Computed values

| Compound | Space group | Case | Functional | Remark | Result |
|---|---|---|---|---|---|
| beta-Si3N4 | - | interstitial oxygen (O_{i}) | r2SCAN | - | shortest O–N separation, defect charge +1 1.34 Å; shortest O–Si separation, defect charge -1 1.77 Å; shortest O–Si separation, defect charge -2 1.76 Å |
| gas-phase ion-pair process e⁻ + WCl5(OH) → WCl5⁺ + OH⁻ + e⁻ | - | - | B2GP-PLYP-D3(BJ)//ωB97X-D3(BJ) | not checked against measurements | thermodynamic threshold (T = 0 K) 9.69 eV |
| gas-phase dissociative electron attachment e⁻ + MoMe(CO)3 → MoMe(CO)2⁻ + CO | - | - | ωB97M-V//ωB97X-D3(BJ) | not checked against measurements; a ground state's spin is unsure | thermodynamic threshold (T = 0 K) 0.02 eV |
| gaseous HfF4 | - | partial pressure 10 Pa in 100 Pa of N2 | unimolecular rate theory on CCSD(T)//PBE0-D3(BJ) | the same calculation in ωB97M-V missed its lab check on main-group rates; faster routes may be missing | decadic logarithm of the maximum total rate coefficient for single-step unimolecular decomposition in s⁻¹ at 100 °C -78.3; decadic logarithm of the maximum total rate coefficient for single-step unimolecular decomposition in s⁻¹ at 200 °C -57.0; decadic logarithm of the maximum total rate coefficient for single-step unimolecular decomposition in s⁻¹ at 300 °C -43.9; decadic logarithm of the maximum total rate coefficient for single-step unimolecular decomposition in s⁻¹ at 400 °C -35.0 |
| the reaction 4 IrCl(CO)3(g) + 14 SiH3Cl(g) → Ir4Si5(s) + 9 SiCl2(g) + 12 CO(g) + 21 H2(g) | - | - | ωB97M-V with measured sublimation enthalpies and rev-vdW-DF2's formation energy of the solid | this method missed its lab check | 298 K reaction enthalpy 6.99 eV |
| an O vacancy near the interface of amorphous HfO2 on amorphous InGaZnO4 | - | 0.0 Å into the amorphous HfO2 from interface 1 | TASK | one site in one model; a metastable level in HSE06; includes a wider rearrangement of the stack; the same calculation in HSE06 missed its lab check | ε(+1/0) − E_VBM, a-InGaZnO4 2.00 eV |
| CH2CHCH2_ads → CH2CCH2_ads + H_ads on silicon-terminated NiSi2(111) | - | - | RPBE//rev-vdW-DF2 | not checked against measurements | reaction energy with each species adsorbed separately 0.29 eV |
| Si | Fd-3m | In on Si's site at the 30° Shockley partial, Burgers vector 1/6⟨112⟩, line along ⟨110⟩, glide plane (111), core structure: glide set, with its core atoms paired along the line, one defect per 15.4 Å of line | r2SCAN | this method missed its lab check | dislocation binding energy for a Fermi level 0.14 eV above the valence band maximum, positive if attractive 0.58 eV; dislocation binding energy for a Fermi level 0.73 eV above the valence band maximum, positive if attractive 0.50 eV |
| amorphous In-Ga-Zn-O (In:Ga:Zn = 5:1:6) | - | O atom (neighbours Ga at 1.89 Å (which has 4 O), Zn at 1.90 Å (4 O), In at 2.17 Å (4 O), In at 2.36 Å (6 O); 2.44 Å from the defect) at interstitial H (charge -1; as H on metal; nearest metals Zn at 1.9 Å, In at 2.0 Å, In at 2.2 Å, Zn at 3.2 Å and Ga at 3.3 Å) | HSE06 ΔSCF on r2SCAN geometries | not checked against measurements; a learned potential made the glass; usually not the lowest form at this charge; without the cell's charged background, about 0.2 eV higher per unit of positive charge | O 1s chemical shift in binding energy, referenced to the average of all O sites in the defect-free film 0.68 eV |
| OH-terminated amorphous Al2O3 (7.2 OH nm⁻²) | - | reaction [C3H4F3S]* + MoO2Cl2 → Cl* + [C3H4F3S]MoO2Cl at a full inhibitor layer of CF3C2H4SH (bound by CF3C2H4SH + OH* → C3H4SF3* + H2O; 2.7 per nm²), in-plane cell area 1.11 nm² | HSE06-D3(BJ)//r2SCAN+rVV10 | not checked against measurements; one patch of a glass that a learned potential made; the slab has a lower form | reaction energy to the fully separated products, referenced to the separated reactants -0.08 eV |
| reaction cyclo[C(CH2CH3)CH2CH2CHCH]* → EtCpH* + H* on Ir(211) | - | EtCpH: 1-ethylcyclopentadiene | harmonic transition-state theory on r2SCAN+rVV10//rev-vdW-DF2 | the same calculation in rev-vdW-DF2 missed its lab check on barriers | log10 of the forward rate coefficient in s⁻¹ at 200 °C 12.6; log10 of the forward rate coefficient in s⁻¹ at 300 °C 12.6; log10 of the forward rate coefficient in s⁻¹ at 400 °C 12.6; log10 of the site-normalized backward rate constant in s⁻¹ at unit coverages, 300 °C 4.0 |
| the gas-phase dissociative ionization e⁻ + CoCp(CO) → CoCp + CO⁺ + 2 e⁻ | - | - | CCSD(T)//ωB97X-D3(BJ) | not checked against measurements; some of this molecule's thresholds have a large triples correction | thermodynamic threshold (T = 0 K) 16.03 eV |